| Crystal | Case | Method | Remark | Result |
|---|---|---|---|---|
| H/Cu(110) with 22.3 H atoms nm⁻² adsorbed on the originally clean surface | reaction H(g) → H(surface), 0.72 nm² surface cell | RPBE//r2SCAN+rVV10 | r2SCAN+rVV10 missed its lab check | integral reaction energy at this coverage, averaged from zero coverage -2.14 eV |
| hydroxylated wurtzite ZnO(0001), with 5.6 bridging OH per nm², after replacing 3.7 OH per nm² by Br | reaction OH(surface) + HBr(g) → Br(surface) + H2O(g), 1.08 nm² cell | RPBE//r2SCAN+rVV10 | not checked against measurements; the polar slab has an unscreened field | integral reaction energy at this coverage, averaged from zero coverage -1.18 eV; average reaction energy from 1.9 per nm² to this coverage -1.09 eV |
| NiAl(110) surface carrying 13.0 adsorbed bromine atoms per nm², with no adsorbates beforehand | reaction Br(g) → Br(surface), 0.92 nm² surface cell | r2SCAN+rVV10 | this method missed its lab check; a rebuilt layer, which a real surface needn't reach | integral reaction energy at this coverage, averaged from zero coverage -2.81 eV |
| initially bare Ir(100), after adsorbing 13.6 H per nm² | reaction 1/2 H2(g) → H(surface), 1.18 nm² cell | rev-vdW-DF2//r2SCAN+rVV10 | r2SCAN+rVV10 missed its lab check | integral reaction energy at this coverage, averaged from zero coverage -0.67 eV; average reaction energy from 10.2 per nm² to this coverage -0.69 eV |
| Cl/Al(111) with 4.8 Cl atoms nm⁻² adsorbed on the originally clean surface | reaction Cl(g) → Cl(surface), 0.83 nm² surface cell | rev-vdW-DF2//r2SCAN+rVV10 | r2SCAN+rVV10 missed its lab check; a rebuilt layer, which a real surface needn't reach | integral reaction energy at this coverage, averaged from zero coverage -3.58 eV |
| Cl/Mo(110) with 3.6 Cl atoms nm⁻² adsorbed on the originally clean surface | reaction HCl(g) → Cl(surface) + 1/2 H2(g), 0.84 nm² surface cell | RPBE//r2SCAN+rVV10 | r2SCAN+rVV10 missed its lab check | integral reaction energy at this coverage, averaged from zero coverage -1.65 eV |
| initially adsorbate-free monoclinic ZrO2(-111) after uptake of 0.8 HBr per nm² | reaction HBr(g) → HBr(surface, split or whole), 1.33 nm² surface cell | RPBE//r2SCAN+rVV10 | not checked against measurements | integral reaction energy at this coverage, averaged from zero coverage -1.23 eV |
| Br/Ge(100), coverage 9.4 Br nm⁻², adsorbed on the clean p(2×2) buckled-dimer reconstruction | reaction 1/2 Br2(g) → Br(surface), 1.28 nm² surface cell | r2SCAN+rVV10 | this method missed its lab check on metals; a rebuilt layer, which a real surface needn't reach | integral reaction energy at this coverage, averaged from zero coverage -1.59 eV; average reaction energy from 7.8 per nm² to this coverage -1.07 eV |
| α-quartz SiO2(0001) with 9.7 geminal silanols per nm², after replacing 0.7 OH per nm² by F | reaction OH(surface) + 1/2 F2(g) → F(surface) + 1/2 O2(g) + 1/2 H2(g), 1.44 nm² cell | HSE06//r2SCAN+rVV10 | not checked against measurements | integral reaction energy at this coverage, averaged from zero coverage -0.42 eV |
| slab of GaN(0001) passivated with OH on ¾ of its uppermost Ga atoms and H2O on the remaining ¼, at an added HF coverage of 3.8 per nm² | reaction HF(g) → HF(surface, split or whole), 1.05 nm² surface cell | r2SCAN+rVV10 | not checked against measurements; a rebuilt layer, which a real surface needn't reach; the polar slab has an unscreened field; the starting surface has a lower form | integral reaction energy at this coverage, averaged from zero coverage -1.09 eV; average reaction energy from 1.9 per nm² to this coverage -0.99 eV |
| partially Cl-substituted Si(111):H (one H per top Si atom, 0.9 H nm⁻² exchanged for Cl) | reaction H(surface) + 1/2 Cl2(g) → Cl(surface) + 1/2 H2(g), 1.15 nm² surface cell | HSE06//r2SCAN+rVV10 | r2SCAN+rVV10 missed its lab check on metals | integral reaction energy at this coverage, averaged from zero coverage -1.65 eV |
| initially unmodified, bare monoclinic HfO2(-111) in which 1.5 O per square nanometre have each given way to 2 Cl | reaction O(surface) + 2 HCl(g) → 2 Cl(surface) + H2O(g), 1.31 nm² surface cell | rev-vdW-DF2//r2SCAN+rVV10 | not checked against measurements | integral reaction energy at this coverage, averaged from zero coverage -2.00 eV; average reaction energy from 0.8 per nm² to this coverage -1.92 eV |
| initially bare bixbyite In2O3(111), after replacing 0.6 O per nm² by S | reaction O(surface) + H2S(g) → S(surface) + H2O(g), 1.78 nm² surface cell | (RPA+rSE)@PBEsol//r2SCAN+rVV10 | not checked against measurements | integral reaction energy at this coverage, averaged from zero coverage -1.02 eV |
| TiN(100) surface carrying 11.2 adsorbed chlorine atoms per nm², with no adsorbates beforehand | reaction Cl(g) → Cl(surface), 0.71 nm² surface cell | RPBE//r2SCAN+rVV10 | not checked against measurements; a rebuilt layer, which a real surface needn't reach | integral reaction energy at this coverage, averaged from zero coverage -2.67 eV |
| O/Pt(111) with 3.7 O atoms nm⁻² adsorbed on the originally clean surface | reaction H2O(g) → O(surface) + H2(g), 0.80 nm² surface cell | rev-vdW-DF2//r2SCAN+rVV10 | r2SCAN+rVV10 missed its lab check; r2SCAN+rVV10's magnetism here may be an artefact | integral reaction energy at this coverage, averaged from zero coverage 1.14 eV |
| rearranged NH2/NH-terminated amorphous Si3N4 after replacement of 1.7 NH2/nm² with Br | reaction NH2(surface) + HBr(g) → Br(surface) + NH3(g), 1.16 nm² surface cell | RPBE//r2SCAN+rVV10 | not checked against measurements; its edge-sharing tetrahedra may be unusually reactive; one patch of a glass that a learned potential made | integral reaction energy at this coverage, averaged from zero coverage -0.41 eV; average reaction energy from 0.9 per nm² to this coverage -0.36 eV |
| restructured a-InGaZnO4 with OH groups after adsorption of 6.9 HF molecules per nm² | reaction HF(g) → HF(surface, split or whole), 1.16 nm² surface cell | r2SCAN+rVV10 | not checked against measurements; a rebuilt layer, which a real surface needn't reach; one patch of a glass that a learned potential made | integral reaction energy at this coverage, averaged from zero coverage -1.28 eV; average reaction energy from 5.2 per nm² to this coverage -1.10 eV |
| 2D MoS2 (one monolayer thick) after uptake of 8.6 O atoms per nm² | reaction H2O(g) → O(surface) + H2(g), 1.40 nm² surface cell | rev-vdW-DF2//r2SCAN+rVV10 | not checked against measurements; a rebuilt layer, which a real surface needn't reach | integral reaction energy at this coverage, averaged from zero coverage 1.25 eV |
| initially clean (10-10) surface of AlN after 1.1 N per nm² have each been replaced by 3 F | reaction N(surface) + 3/2 F2(g) → 3 F(surface) + 1/2 N2(g), 0.93 nm² surface cell | RPBE//r2SCAN+rVV10 | not checked against measurements | integral reaction energy at this coverage, averaged from zero coverage -13.51 eV |
| hydroxylated α-phase Al2O3(0001) with 15.3 bridging OH per nm², after adsorbing 1.5 HCl per nm² | reaction HCl(g) → HCl(surface, split or whole), 1.37 nm² surface cell | HSE06//r2SCAN+rVV10 | not checked against measurements | integral reaction energy at this coverage, averaged from zero coverage -0.70 eV; average reaction energy from 0.7 per nm² to this coverage -0.58 eV |
| S/Ru(0001) with 1.3 S atoms nm⁻² adsorbed on the originally clean surface | reaction 1/2 S2(g) → S(surface), 0.76 nm² surface cell | RPBE//r2SCAN+rVV10 | r2SCAN+rVV10 missed its lab check | integral reaction energy at this coverage, averaged from zero coverage -2.93 eV |
| Si0.5Ge0.5(100)-(2×1), with one Cl on each dimer atom, after adsorbing 19.6 O per nm² | reaction 1/2 O2(g) → O(surface), 1.23 nm² cell | HSE06//r2SCAN+rVV10 | r2SCAN+rVV10 missed its lab check on metals; a rebuilt layer, which a real surface needn't reach; one random arrangement of the alloy | integral reaction energy at this coverage, averaged from zero coverage -3.72 eV; average reaction energy from 13.1 per nm² to this coverage -3.79 eV |
| initially bare NiSi(010), in the setting Pnma, whose b is the shortest axis, after adsorbing 3.5 Cl per nm² | reaction HCl(g) → Cl(surface) + 1/2 H2(g), 1.13 nm² cell | RPBE//r2SCAN+rVV10 | not checked against measurements; the starting surface has a lower form | integral reaction energy at this coverage, averaged from zero coverage -1.02 eV |
| 4H-SiC(0001), with one H on each top Si atom, after adsorbing 2.0 HF per nm² | reaction HF(g) → HF(surface, split or whole), 0.98 nm² cell | RPBE//r2SCAN+rVV10 | r2SCAN+rVV10 missed its lab check on metals; a rebuilt layer, which a real surface needn't reach; on the hexagonally stacked one of this polytype's two terraces | integral reaction energy at this coverage, averaged from zero coverage -0.58 eV; average reaction energy from 1.0 per nm² to this coverage -1.45 eV |